First-principles data

Calculations on a Ga atom (neighbours O at 1.85, 1.85, 1.87 and 1.88 Å; nearest metal Ga at 3.09 Å; 4.12 Å from the defect) at an O vacancy (charge +1; the missing O was bonded to 3 Ga; nearest metals Ga at 1.8 Å, Ga at 2.1 Å, Ga at 3.0 Å, Ga at 3.2 Å and Ga at 3.3 Å) in a-Ga2O3 with LAK on r2SCAN geometries (remark: not checked against measurements; a learned potential made the glass; the isotropic part lacks core polarization; this form is never the stable one in HSE06) yield a Fermi contact term of the ⁶⁹Ga nucleus of 36.8 MHz, a principal ⁶⁹Ga hyperfine coupling constant of smallest magnitude of 34.8 MHz, an intermediate-magnitude principal value of the ⁶⁹Ga hyperfine tensor of 35.3 MHz and a ⁶⁹Ga hyperfine tensor eigenvalue of greatest magnitude of 40.2 MHz. With harmonic transition-state theory on rev-vdW-DF2, we obtain for the AlCl3F* → AlCl3* + F* step on the Al-terminated γ-TiAl(110) slab (remark: this method missed its lab check on barriers) a lg(k_fwd/s⁻¹) at 200 °C of 10.0, a lg(k_fwd/s⁻¹) at 300 °C of 10.5, a lg(k_fwd/s⁻¹) at 400 °C of 10.9 and a log10 of the reverse rate constant in s⁻¹ at 300 °C, per site at unit coverages of 10.1. Calculations on a C atom (bonded to 3 H and Al, and to Ru of the surface; C-Al 2.01 Å, C-surface Ru 2.54 Å; one of 2 alike) of intact adsorbed AlMe3 on clean Ru(0001) surface (coverage 0.99 per nm²) with r2SCAN on r2SCAN+rVV10 geometries (remark: at best metastable, as a reacted form is lower) yield a C Bader charge (ground state) of -0.70 e, a final-state Bader charge of C, including the core-hole charge of -1.36 e and a number of electrons gained by the adsorbate on core-hole formation from Bader analysis, which overestimates the charge transfer of 0.52. With r2SCAN molecular dynamics, we obtain for one impact of a neutral 5 eV Cl atom on MoS2 monolayer (incident along the normal, aimed at a point 0.1 Å from the highest Mo atom, on a line that passes 1.77 Å from S at the top and 1.80 Å from S at the top, slab at 0 K, at the moment of the greatest force on the projectile) (remark: one trajectory, not a mean) a force acting on the projectile of 7.9 eV/Å, an internuclear distance between the projectile and the closest S atom of 2.08 Å, a depth of the projectile relative to the highest host atom (positive below, negative above) of -1.17 Å and an instantaneous projectile kinetic energy of 0.74 eV. Calculations on orthorhombic SrNiGe2 (Cmcm) (r2SCAN structure, axes c < a < b) with PBEsol + Boltzmann transport with a constant mean free path (remark: not checked against measurements) yield a Δρ⊥/ρ0 (orbital, averaged over three axes, Bλ = 100 T·nm) of 2.0 %, a Δρ⊥/ρ0 (orbital, averaged over three axes, Bλ = 1000 T·nm) of 56 %, an orbital Δρ∥/ρ0 averaged over three axes at Bℓ = 100 T·nm of 0.96 % and an orbital Δρ∥/ρ0 averaged over three axes at Bℓ = 1000 T·nm of 20 %. Calculations on the gas-phase reaction Ti(N(CH3)2)4 + cyclo[NHSiH2NHSiH2] → Ti(cyclo[NSiH2NHSiH2])(N(CH3)2)3 + HN(CH3)2 (second reactant: a molecular model of a silazane ring of two Si; surface modeled: silicon nitride) with PW6B95-D3(BJ)//ωB97X-D3(BJ) (remark: not checked against measurements; a structure keeps a stray imaginary mode) yield an activation enthalpy at 298 K relative to the separated reactants on the singlet surface of 29.0 kJ/mol. With r2SCAN+rVV10, we obtain for one Cl2 molecule in amorphous sp²-bonded BN (at one cell's lowest site, centred 3.2 Å from the nearest atom of the undisturbed glass, closest contact Cl to N 2.85 Å, at rest) (remark: the glass is a bond-switching model; for the intact gas, which may also react with the glass) a molecular Bader charge of -0.10 e, a guest molecule bond length of 2.030 Å, a maximum atomic displacement of the glass of 0.08 Å and a glass strain energy of 0.02 eV. With harmonic transition-state theory on rev-vdW-DF2, we obtain for the elementary step CH2C(NH)NH2* → CH2C(N)NH2* + H* at the Ni/Si-terminated (111) surface of NiSi (remark: this method missed its lab check on barriers) a lg(k_fwd/s⁻¹) at 200 °C of 3.1, a lg(k_fwd/s⁻¹) at 300 °C of 4.9, a lg(k_fwd/s⁻¹) at 400 °C of 6.1 and a log10 of the reverse rate constant in s⁻¹ at 300 °C, per site at unit coverages of -0.4.